Simulation summary

[r²SCAN] Al3Zr3C5 (P63/mmc): bulk modulus B_0 = 206 GPa [experiment: bulk modulus = 202 GPa (ceramic)]
[GGA-PBEsol] SnNa2Se3 (P21/c): bulk modulus B_0 = 14 GPa